{"formula": "Ir₃Rh", "sg": "No. 139", "xc": "HISS", "density of states within about 0.2 eV of the Fermi level [states/eV per atom]": 0.682}
{"formula": "TiTe", "sg": "No. 129", "case": "2D sheet, 3 layers thick", "xc": "HSE06+D3(BJ)", "work function [eV]": 3.82}
{"formula": "Fe₅Ni₆Ge", "sg": "No. 71", "xc": "HSE06", "remark": "doubtful: it includes the strain energy of another functional's geometry", "energy of formation [eV/atom]": -0.17}
{"formula": "Ti₃Nb₂CN₄", "sg": "No. 107", "case": "neutral V_N (site 2 of 4), supercell of 50 atoms", "xc": "PBEsol", "density of states within about 0.4 eV of the Fermi level [states/eV per atom]": 0.394}
{"formula": "Mn₂FeGa", "sg": "No. 123", "case": "neutral Heᵢ, pure-element reservoirs, 32-atom supercell", "xc": "r2SCAN", "remark": "doubtful: it relaxed to a cell whose proportions differ from the given one's by over 8%", "defect formation energy [eV]": 4.17}
{"formula": "YCrPt₆", "sg": "No. 123", "case": "neutral V_Pt (next to 8 Pt and 4 Y), supercell of 32 atoms", "xc": "PBEsol", "density of states within about 0.4 eV of the Fermi level [states/eV per atom]": 0.937, "spin polarisation near the Fermi level [%]": 43.62, "net spin moment of the cell [μB]": 9.002, "largest spin moment on one atom [μB]": 2.577}
{"formula": "Hf₂CSb (112̄0) surface", "sg": "No. 166", "case": "thickness t = 6.8 Å", "xc": "PBEsol", "density of states within about 0.2 eV of the Fermi level [states/eV per atom]": 0.483}
{"formula": "Zr₆RuTeSe", "sg": "No. 174", "xc": "r2SCAN", "density [g/cm³]": 7.582, "mean distance to the nearest neighbour [Å]": 2.783, "lattice constant a [Å]": 7.750, "lattice constant c [Å]": 3.599, "mean distance from Te to its 9 nearest neighbours [Å]": 3.021, "mean distance from Se to its 9 nearest neighbours [Å]": 2.889}
{"formula": "Mg₂Ir₃Zn₆ (001) surface", "sg": "No. 12", "case": "thickness t = 9.5 Å", "xc": "r2SCAN", "work function [eV]": 3.96}
{"formula": "CoNiCu₂", "sg": "No. 187", "case": "Zn_Cu (next to 6 Cu and 6 Ni), 6.25% Zn substitution", "xc": "r2SCAN", "density of states within about 0.4 eV of the Fermi level [states/eV per atom]": 0.699, "spin polarisation near the Fermi level [%]": -48.89, "net spin moment of the cell [μB]": 17.53, "largest spin moment on one atom [μB]": 1.923}
{"formula": "RbCoO6I", "sg": "P312", "xc": "SOGGA", "density of states within about 0.4 eV of the Fermi level [states/eV per atom]": 0.418, "spin polarisation near the Fermi level [%]": -72.75, "largest spin moment on one atom [μB]": 0.697}
{"formula": "Hf₂ZrCo₄Si₄", "sg": "No. 71", "xc": "MACE-MPA-0 (machine-learned potential)", "shear modulus (Hill average) [GPa]": 112.1, "Young's modulus (Hill average) [GPa]": 283.0, "highest zone-centre vibration of the computed cell [cm⁻¹]": 409.7, "energy of mixing from Hf3Co4Si4 and Zr3Co4Si4 in the Immm structure [meV/atom]": -12.45, "Poisson's ratio (Hill average)": 0.262, "longitudinal speed of sound in a polycrystal [km/s]": 6.390}
{"formula": "AgAl₆", "sg": "No. 139", "xc": "HSE06", "density of states within about 0.2 eV of the Fermi level [states/eV per atom]": 0.292}
{"formula": "Hf2NbC3", "sg": "P-3m1", "xc": "PBEsol", "remark": "without LO-TO splitting", "top optical phonon [cm-1]": 648}
{"formula": "Cs₆Sn₂Bi₅Sb", "sg": "No. 1", "xc": "PET-MAD-S 1.6 (machine-learned potential)", "transverse speed of sound in a polycrystal [km/s]": 1.225, "elastic Debye temperature [K]": 111.5}
{"formula": "half-Heusler TiPtGe", "sg": "F-43m", "case": "Rh substituting for Ge, 1 in 8", "xc": "B1WC", "calculated widest gap near the Fermi level [eV]": 0.296, "calculated gap between filled and empty levels [eV]": 0.000}